{"formula": "NbMoWTiO8", "sg": "Pm", "xc": "PET-OMat-S (machine-learned potential)", "remark": "doubtful: it relaxed to a cell whose proportions differ from the given one's by over 8%", "lowest optical-branch frequency at the BZ center (negative for an imaginary mode) [cm-1]": -244.4}
{"formula": "half-Heusler LuNiBi", "sg": "F-43m", "xc": "PBE", "lowest optical-branch frequency at the BZ center (negative for an imaginary mode) [cm-1]": 124.4}
{"formula": "TaAl", "sg": "P4/mmm", "xc": "PET-MAD-S 1.6 (machine-learned potential)", "lowest optical-branch frequency at the BZ center (negative for an imaginary mode) [cm-1]": 221.2}
{"formula": "MnSb₂FeO₆", "sg": "R3", "xc": "SevenNet-l3i5 (machine-learned potential)", "lowest optical-branch frequency at the BZ center (negative for an imaginary mode) [cm-1]": -225.1}
{"formula": "rock-salt CsF", "sg": "Fm-3m", "case": "+1% isotropic strain within the (001) plane", "xc": "PBE", "lowest optical-branch frequency at the BZ center (negative for an imaginary mode) [cm-1]": 90.70}
{"formula": "AgCuSc₂S₄", "sg": "I-4", "xc": "MACE-MPA-0 (machine-learned potential)", "lowest optical-branch frequency at the BZ center (negative for an imaginary mode) [cm-1]": 33.22}
{"formula": "Al₄SbAs₃", "sg": "P-43m", "case": "+1.5% (001) biaxial strain, out-of-plane dimension fixed", "xc": "r²SCAN", "lowest optical-branch frequency at the BZ center (negative for an imaginary mode) [cm-1]": 93.61}
{"formula": "LaAl3O6", "sg": "R3", "xc": "MACE-MPA-0 (machine-learned potential)", "lowest optical-branch frequency at the BZ center (negative for an imaginary mode) [cm-1]": 130.5}